Simulation summary

formula  system  theory  remark  result
Ir(CH2CHCH2)3* + O* → Ir(CH2CHCH2)2(CH2CHCH)* + OH* on Ir(111) (7.4 O/nm² precoverage)  lateral cell area: 1.61 nm²  harmonic transition-state theory on rev-vdW-DF2  this method missed its lab check on clean surfaces' barriers; the barrier may be far too high, as the path may not begin at the reactant's lowest pose; may be too fast, as any rise to the separated fragments isn't counted  log10 of the forward rate constant in s⁻¹ at 200 °C, per site at unit coverages -0.2; log10 of the forward rate constant in s⁻¹ at 300 °C, per site at unit coverages 2.1; log10 of the forward rate constant in s⁻¹ at 400 °C, per site at unit coverages 3.7
SiH2I2* → SiH2I* + I* elementary reaction on Si-terminated Mo3Si ((110) facet) with an I precoverage of 5.9 per nm²  lateral cell area: 1.35 nm²  harmonic transition-state theory on RPBE//rev-vdW-DF2  only an estimate, as no saddle converged; the reactant is unbound in this method, so this means little  log10 kf(200 °C) in s⁻¹ -16.1; log10 kf(300 °C) in s⁻¹ -11.2; log10 kf(400 °C) in s⁻¹ -7.7
reaction Ti(NH3)CpCl* → Ti(HCl)(NH2)(Cp)* on N/Ti-terminated TiN(100)  -  harmonic transition-state theory on RPBE//rev-vdW-DF2  the path's real top is probably higher; probably too high; only an estimate, as no saddle converged  log10 kf(200 °C) in s⁻¹ -19.6; log10 kf(300 °C) in s⁻¹ -14.0; log10 kf(400 °C) in s⁻¹ -10.0
*Al(N(CH3)2)2 + *RuCl2(CO)3 → *Al(N(CH3)2)2Cl + *RuCl(CO)3 step over the Al–Ru-terminated RuAl (110) facet  -  harmonic transition-state theory on rev-vdW-DF2  this method missed its lab check on barriers; the barrier may be too low, as DFT didn't follow the whole path  log10 of the forward rate constant in s⁻¹ at 200 °C, per site at unit coverages 7.2; log10 of the forward rate constant in s⁻¹ at 300 °C, per site at unit coverages 8.1; log10 of the forward rate constant in s⁻¹ at 400 °C, per site at unit coverages 8.7; log10 of the reverse reaction rate per site in s⁻¹ at unit coverages and 300 °C -0.7
reaction IrCl(CO)3* → IrCl(CO)2* + CO* on Si-terminated IrSi(011) (axes b < a < c) precovered with 3.8 N(CH3)2 per nm²  lateral cell area: 1.57 nm²  harmonic transition-state theory on rev-vdW-DF2  this method missed its lab check on clean surfaces' barriers; it may split as it lands; the saddle has no imaginary mode on a rigid slab; may be too fast, as any rise to the separated fragments isn't counted  log10 kf(200 °C) in s⁻¹ 12.2; log10 kf(300 °C) in s⁻¹ 12.3; log10 kf(400 °C) in s⁻¹ 12.3
the reaction SiF3* → SiF2* + F* on Mo/Si-terminated tetragonal MoSi2(110)  -  harmonic transition-state theory on rev-vdW-DF2  this method missed its lab check on barriers  log10 kf(200 °C) in s⁻¹ 5.5; log10 kf(300 °C) in s⁻¹ 6.8; log10 kf(400 °C) in s⁻¹ 7.7; log10 of the reverse reaction rate per site in s⁻¹ at unit coverages and 300 °C 11.6
the reaction Ni(iPr-amd)2* → Ni(CH3CH(CH3)NC(CH2)NCH(CH3)CH3)(iPr-amd)* + H* on Ni/Si-terminated NiSi(111) precovered with 3.9 CH3 per nm²  1.54 nm² cell, iPr-amd: N,N'-diisopropylacetamidinate  harmonic transition-state theory on RPBE//rev-vdW-DF2  an adsorbed state may be short-lived; the surface itself rearranges; the layer rearranges into a higher form than its reference, and a lower one may exist; may be too fast, as any rise to the separated fragments isn't counted; the reactant is unbound in this method, so this means little  log10 kf(200 °C) in s⁻¹ -37.1; log10 kf(300 °C) in s⁻¹ -29.3; log10 kf(400 °C) in s⁻¹ -23.8
MoO2I2* + Al* → MoO2I* + AlI* on Mo(110) (14.3 Al/nm² precoverage)  lateral cell area: 1.12 nm²  harmonic transition-state theory on r2SCAN+rVV10//rev-vdW-DF2  the same calculation in rev-vdW-DF2 missed its lab check on clean surfaces' barriers; it may split as it lands; only an estimate, as no saddle converged; may be too fast, as any rise to the separated fragments isn't counted  log10 of the forward rate constant in s⁻¹ at 200 °C, per site at unit coverages 3.7; log10 of the forward rate constant in s⁻¹ at 300 °C, per site at unit coverages 5.3; log10 of the forward rate constant in s⁻¹ at 400 °C, per site at unit coverages 6.3
reaction Ru(dmbd)(CO)3* → Ru(CO)3* + dmbd* on Ru(10-15) precovered with 1.2 dmbd per nm²  1.69 nm² cell, dmbd: 2,3-dimethylbutadiene  harmonic transition-state theory on rev-vdW-DF2  this method missed its lab check on clean surfaces' barriers; an adsorbed state may be short-lived; may be too fast, as any rise to the separated fragments isn't counted  log10 kf(200 °C) in s⁻¹ 8.9; log10 kf(300 °C) in s⁻¹ 9.5; log10 kf(400 °C) in s⁻¹ 9.9
reaction NiCp(NO)* → Ni(cyclo[CCHCHCHCH])(NO)* + H* on Ni-terminated δ-Ni2Si(100) (axes b < a < c) precovered with 13.4 Si per nm²  lateral cell area: 1.05 nm²  harmonic transition-state theory on r2SCAN+rVV10//rev-vdW-DF2  the same calculation in rev-vdW-DF2 missed its lab check on clean surfaces' barriers; an adsorbed state may be short-lived; the surface itself rearranges; may be too fast, as any rise to the separated fragments isn't counted  log10 kf(200 °C) in s⁻¹ -5.9; log10 kf(300 °C) in s⁻¹ -2.7; log10 kf(400 °C) in s⁻¹ -0.4
CHCHCHCHCO(ads) → CCHCHCHCO(ads) + H(ads) on the Pt(111) surface  -  harmonic transition-state theory on optB88-vdW//rev-vdW-DF2  the same calculation in rev-vdW-DF2 missed its lab check on barriers  log10 kf(200 °C) in s⁻¹ 7.1; log10 kf(300 °C) in s⁻¹ 8.2; log10 kf(400 °C) in s⁻¹ 9.0; log10 of the reverse reaction rate per site in s⁻¹ at unit coverages and 300 °C 7.3
RhH(CO)* → RhH* + CO* on Rh(111)  -  harmonic transition-state theory on RPBE//rev-vdW-DF2  a ligand is bound by another atom than usual  log10 kf(200 °C) in s⁻¹ 11.4; log10 kf(300 °C) in s⁻¹ 11.7; log10 kf(400 °C) in s⁻¹ 11.9
CH3CH(CH3)NH* → CH3CH(CH3)N* + H* on Al/Cu-terminated θ-CuAl2(101)  -  harmonic transition-state theory on rev-vdW-DF2  this method missed its lab check on barriers  log10 kf(200 °C) in s⁻¹ 0.6; log10 kf(300 °C) in s⁻¹ 2.8; log10 kf(400 °C) in s⁻¹ 4.3; log10 of the reverse reaction rate per site in s⁻¹ at unit coverages and 300 °C 1.5
elementary step AlCl3* → AlCl2* + Cl* on the Al/Ni-terminated NiAl(110) surface precovered by 3.0 Me-amd nm⁻²  1.64 nm² cell, Me-amd: N,N'-dimethylacetamidinate  harmonic transition-state theory on r2SCAN+rVV10//rev-vdW-DF2  the same calculation in rev-vdW-DF2 missed its lab check on clean surfaces' barriers; may be too fast, as any rise to the separated fragments isn't counted  log10 kf(200 °C) in s⁻¹ 11.2; log10 kf(300 °C) in s⁻¹ 11.4; log10 kf(400 °C) in s⁻¹ 11.6
decomposition of COOH* to CO* + OH* on D0₂₃-structured (I4/mmm) ZrAl3(110) with Al termination  -  harmonic transition-state theory on optB88-vdW//rev-vdW-DF2  the same calculation in rev-vdW-DF2 missed its lab check on barriers  log10 kf(200 °C) in s⁻¹ 4.6; log10 kf(300 °C) in s⁻¹ 6.1; log10 kf(400 °C) in s⁻¹ 7.1; log10 of the reverse reaction rate per site in s⁻¹ at unit coverages and 300 °C -2.5
reaction CoCp(CO)2* → Co(CO)2* + (Cp)* on Si-terminated CoSi2(111) precovered with 16.1 Si per nm²  lateral cell area: 1.49 nm²  harmonic transition-state theory on rev-vdW-DF2  this method missed its lab check on clean surfaces' barriers; DFT didn't follow the whole path; may be too fast, as any rise to the separated fragments isn't counted  log10 kf(200 °C) in s⁻¹ 9.3; log10 kf(300 °C) in s⁻¹ 9.9; log10 kf(400 °C) in s⁻¹ 10.3; log10 of the reactive uptake coefficient per gas-surface collision at T = 300 °C -1.1
surface reaction Co(tmeda)(CH3)Cl(a) + H(a) → Co(tmeda)Cl(a) + CH4(a) on a Co(0001) slab  tmeda: tetramethylethylenediamine  harmonic transition-state theory on r2SCAN+rVV10//rev-vdW-DF2  the same calculation in rev-vdW-DF2 missed its lab check on barriers; the barrier may be far too high, as the path may not begin at the reactant's lowest pose; only an estimate, as no saddle converged; further bonds break past the saddle  log10 of the forward rate constant in s⁻¹ at 200 °C, per site at unit coverages -4.1; log10 of the forward rate constant in s⁻¹ at 300 °C, per site at unit coverages -1.2; log10 of the forward rate constant in s⁻¹ at 400 °C, per site at unit coverages 0.9
reaction SiHCl3* → SiCl3* + H* on Ru/Si-terminated CsCl-type RuSi(110) precovered with 7.2 Cl per nm²  lateral cell area: 0.97 nm²  harmonic transition-state theory on rev-vdW-DF2  this method missed its lab check on clean surfaces' barriers; the layer rearranges into a higher form than its reference, and a lower one may exist; a lower path may have been missed; DFT didn't follow the whole path; may be too fast, as any rise to the separated fragments isn't counted  log10 kf(200 °C) in s⁻¹ 1.9; log10 kf(300 °C) in s⁻¹ 3.6; log10 kf(400 °C) in s⁻¹ 4.8; log10 of the reactive sticking coefficient at 300 °C, neglecting site blocking by the layer -9.4
SiH3F* → SiH3* + F* on Si/Ti-terminated Ti5Si3(0001)  -  harmonic transition-state theory on optB88-vdW//rev-vdW-DF2  the same calculation in rev-vdW-DF2 missed its lab check on barriers; the program warned about an electronic state; it probably has a faster way to split  log10 kf(200 °C) in s⁻¹ 9.9; log10 kf(300 °C) in s⁻¹ 10.5; log10 kf(400 °C) in s⁻¹ 10.9; log10 of the reverse reaction rate per site in s⁻¹ at unit coverages and 300 °C 0.8; log10 of the reactive uptake coefficient per gas-surface collision at T = 300 °C 0.0
NbSi2(10-12) surface reaction SiBr2* → SiBr* + Br* (Si-terminated slab, 15.6 at./nm² of preadsorbed Si)  lateral cell area: 1.53 nm²  harmonic transition-state theory on RPBE//rev-vdW-DF2  the surface itself rearranges; an adsorbed state may be short-lived; the layer has a lower arrangement that the search missed; the layer is metastable  log10 kf(200 °C) in s⁻¹ 6.5; log10 kf(300 °C) in s⁻¹ 7.6; log10 kf(400 °C) in s⁻¹ 8.4
the reaction AlCl2I* → AlClI* + Cl* on Al/Cu-terminated η2-CuAl(001) (axes b < c < a)  -  harmonic transition-state theory on rev-vdW-DF2  this method missed its lab check on barriers; the saddle is mainly another motion than the bond's breaking  log10 kf(200 °C) in s⁻¹ 8.7; log10 kf(300 °C) in s⁻¹ 9.5; log10 kf(400 °C) in s⁻¹ 10.1; log10 of the reverse reaction rate per site in s⁻¹ at unit coverages and 300 °C 9.5; log10 of the reactive uptake coefficient per gas-surface collision at T = 300 °C 0.0
surface reaction Rh(CH2CHCH2)(CO)2(ads) → Rh(CH2CHCH2)(CO)(ads) + CO(ads) on Al/Rh-terminated RhAl(110) with preadsorbed Rh at a coverage of 15.8 nm⁻²  lateral cell area: 1.01 nm²  harmonic transition-state theory on optB88-vdW//rev-vdW-DF2  the same calculation in rev-vdW-DF2 missed its lab check on clean surfaces' barriers; it may split as it lands; may be too fast, as any rise to the separated fragments isn't counted  log10 kf(200 °C) in s⁻¹ 12.1; log10 kf(300 °C) in s⁻¹ 12.4; log10 kf(400 °C) in s⁻¹ 12.5
the reaction Ti(CH3CH(CH3)O)4* + H* → Ti(CH3CH(CH3)O)3* + CH3CH(CH3)OH* on Si-terminated C54-TiSi2(111)  -  harmonic transition-state theory on RPBE//rev-vdW-DF2  the saddle is only one stage's, and another may be higher; DFT didn't follow the whole path  log10 of the forward rate constant in s⁻¹ at 200 °C, per site at unit coverages -6.0; log10 of the forward rate constant in s⁻¹ at 300 °C, per site at unit coverages -2.6; log10 of the forward rate constant in s⁻¹ at 400 °C, per site at unit coverages -0.3
reaction Ni(EtCp)2* + O* → Ni(EtCp)* + cyclo[C(CH2CH3)(O)CHCHCHCH]* on Ni(111)  -  harmonic transition-state theory on rev-vdW-DF2  this method missed its lab check on barriers; the path may rise further; only an estimate, as no saddle converged  log10 of the forward rate constant in s⁻¹ at 200 °C, per site at unit coverages 7.1; log10 of the forward rate constant in s⁻¹ at 300 °C, per site at unit coverages 8.0; log10 of the forward rate constant in s⁻¹ at 400 °C, per site at unit coverages 8.5; log10 of the reverse reaction rate per site in s⁻¹ at unit coverages and 300 °C 2.5